Simulation summary

HSE06 ΔSCF on r2SCAN+rVV10 geometries predicts that a Cl atom (bonded to Sn; one of 2 alike) of intact adsorbed SnCl4 on hydroxylated monoclinic HfO<sub>2</sub>(-111) surface (2.3 terminal OH/nm², 2.3 bridging OH/nm²) (coverage = 0.76/nm2) (remark: not checked against measurements; a bond of the surface opens) has a core-level Cl 2p3/2 binding-energy shift (relative to Cl bonded to Sn in gaseous SnCl4) of -2.37 eV.